First-principles data

crystal	space group	functional	result
Cr2O5	P-1	r²SCAN+U+rVV10	nearest-neighbour Cr–O distance 1.55 Å
Ga₄Pt₂Sc₃	C2/m	r²SCAN	nearest-neighbour Pt–Ga distance 2.54 Å; nearest-neighbour Sc–Ga distance 2.78 Å
Ba5LaIn6	Immm	r²SCAN	nearest-neighbour spacing d(In–In) 3.26 Å; nearest-neighbour La–In distance 3.32 Å; nearest-neighbour Ba–In distance 3.52 Å
CeLi₂Pb₃Se₆	C2/m	r²SCAN+rVV10	nearest-neighbour Ce–Se distance 2.84 Å; nearest-neighbour Li–Se distance 2.84 Å; nearest-neighbour Pb–Se distance 3.01 Å
ε-Co	P4₁32	r²SCAN	nearest-neighbour spacing d(Co–Co) 2.29 Å
Co₂K₂O₁₂S₃	P2₁2₁2₁	r²SCAN+U	nearest-neighbour S–O distance 1.47 Å; nearest-neighbour Co–O distance 2.06 Å; nearest-neighbour K–O distance 2.80 Å
O₆PaTaTl₂	Fm3̄m	r²SCAN	nearest-neighbour Ta–O distance 2.00 Å; nearest-neighbour Pa–O distance 2.20 Å; nearest-neighbour Tl–O distance 2.98 Å
Fr2KZrOF5	I4mm	r²SCAN	nearest-neighbour Zr–O distance 1.86 Å; nearest-neighbour Zr–F distance 2.08 Å; nearest-neighbour K–F distance 2.62 Å; nearest-neighbour Fr–F distance 3.27 Å
Cl₄LaRb	Pnma	r²SCAN+rVV10	nearest-neighbour La–Cl distance 2.89 Å; nearest-neighbour Rb–Cl distance 3.18 Å
Rb2TeI4	I4/mmm	r²SCAN+rVV10	nearest-neighbour Te–I distance 2.98 Å; nearest-neighbour Rb–I distance 3.74 Å
MgPd7	Fm-3m	r²SCAN	nearest-neighbour Mg–Pd distance 2.77 Å; nearest-neighbour spacing d(Pd–Pd) 2.77 Å
Ag₂IrY₃	Cmmm	r²SCAN	nearest-neighbour Y–Ir distance 2.98 Å; nearest-neighbour Y–Ag distance 3.03 Å